First-principles data

orthorhombic VRuO₄ in No. 65, (010) slab, film thickness 6.7 Å
functional: DFT-PBE
near-Fermi-level density of states (DOS, window half-width ≈ 0.2 eV): 0.751 states/eV per atom

trigonal Zr₂TaC₃ in No. 164, (101̄0) slab, film thickness 8.4 Å
functional: DFT (LDA)
near-Fermi-level density of states (DOS, window half-width ≈ 0.2 eV): 0.414 states/eV per atom

monoclinic PbZrS₃ in No. 8
functional: rev-vdW-DF2
lattice parameter a: 6.473 angstrom
unit cell dimension b: 3.738 angstrom
c: 10.42 angstrom
density: 5.316 g/cm3
average nearest-neighbor distance ⟨dNN⟩: 2.613 angstrom
mean S–neighbor distance (3 nearest neighbors): 2.613 angstrom

L21 FeCo₂Si, neutral Si_Fe, supercell size: 32 atoms
functional: DFT-PBEsol
near-Fermi-level density of states (DOS, window half-width ≈ 0.4 eV): 0.798 states/eV per atom
degree of spin polarisation around EF: -49.30 %
M_tot per cell: 37.9 Bohr magnetons
largest single-site spin moment (m_max): 2.705 Bohr magnetons

PtNiSi2 in Pmc21
functional: r²SCAN+SOC
near-Fermi-level density of states (DOS, window half-width ≈ 0.2 eV): 0.216 states/eV per atom

tetragonal SnGeO₄ in No. 113, (100) slab, film thickness 4.7 Å
functional: DFT (LDA)
remark: doubtful: it includes the strain energy of another functional's geometry
E_surf: 1.00 J m-2

2H-WSSe, 2D sheet, 3L
functional: hybrid DFT (HSE06)
remark: doubtful
valence band maximum below the vacuum level: 4.12 eV

rhombohedral Sc₂ZnSnO₆ in No. 146, N_O (site 2 of 2), doped with 16.7% nitrogen
functional: DFT-PBEsol
lattice parameter a: 5.383 angstrom
c: 14.27 angstrom
average distance from the dopant site to its 4 nearest neighbors: 2.180 angstrom
relative change in mean atomic volume: 1.696 %

trigonal GaAl₃N₄ in No. 156, neutral V_Ga, 32-atom supercell at +3% (0001) epitaxial strain
functional: DFT-PBEsol
average nearest-neighbor outward relaxation at the defect site: 0.196 angstrom
maximum host-atom displacement: 0.198 angstrom

tetragonal CoNi₂Si₆ in No. 139, (100) slab, film thickness 7.6 Å
functional: DFT-PBE
average nearest-neighbor distance ⟨dNN⟩: 2.322 angstrom
slab thickness between the outermost nuclei: 5.858 angstrom
shortest nearest-neighbor distance: 2.273 angstrom

monoclinic GeSi₂ in No. 15, (001) slab, H-terminated 6.5 Å slab
functional: BLYP
electron affinity χ: 3.31 eV

α-SnO, 2D sheet, 3L
functional: r²SCAN+rVV10
valence band maximum below the vacuum level: 4.42 eV
experiment: SnO (P4/nmm): ionisation energy 4.65 eV (film, p-type, measured in air, photoelectron spectroscopy in air)

monoclinic HfPtS₄ in No. 10
functional: MACE-MPA-0+D3(BJ) (machine-learned potential)
atomic volume: 19.9 Å^3/atom

akimotoite (MgSiO3) in R-3, (0001) surface, 4.6 Å film
functional: HSE06@PBE
theoretical VBM–CBM gap: 4.78 eV
experiment: bulk MgSiO3 (enstatite, Pbca): band gap 8.8 eV (300 K, normal-incidence specular reflectance)

ZrTiO4 in C2/m, (100) surface, 15.2 Å film
functional: DFT-PBEsol
E_surf: 1.18 J m-2

CdGeO3 in R-3c, (11-20) surface, 10.6 Å film
functional: DFT (LDA)
remark: doubtful: the cells may differ in a second way, such as a distortion that only some of them made, so their differences needn't come from the stated change
E_surf: 1.06 J m-2

tetragonal Re₃Ir in No. 139, (100) slab, film thickness 3.9 Å
functional: DFT-PBE
near-Fermi-level density of states (DOS, window half-width ≈ 0.2 eV): 1.404 states/eV per atom

orthorhombic NaLaTi₂O₆ in No. 65
functional: DFT-PBE
E_f: -3.02 eV/atom

trigonal AuCuSn₂ in No. 149, (112̄0) slab, film thickness 3.7 Å
functional: DFT (r2SCAN)
E_vac − EF: 4.51 eV

rhombohedral VTaC₂ in No. 166, (101̄0) slab, film thickness 5.3 Å
functional: DFT-PBE
E_vac − EF: 4.28 eV

full-Heusler CrCo₂Al
functional: DFT-PBEsol
E_f: -0.23 eV/atom

tetragonal ZrTiN₂ in No. 123, (110) slab, film thickness 4.4 Å
functional: DFT (r2SCAN)
E_vac − EF: 2.43 eV

orthorhombic BaSrHf₂O₆ in No. 44
functional: DFT-PBEsol
E_f: -3.51 eV/atom

rhombohedral CdScInO₄ in No. 160
functional: DFT-PBE
atomic volume: 14.1 Å^3/atom